1. Pt (Fm-3m), Pd on Pt's site at the 1/2⟨110⟩ 60° dislocation, Burgers vector 1/2⟨110⟩, line along ⟨110⟩, glide plane (111), one defect per 8.3 Å of line: DFT (PBEsol) nearest-neighbor distance of Pd in the bulk 2.76 Å, Löwdin charge of Pd in the bulk 0.17 e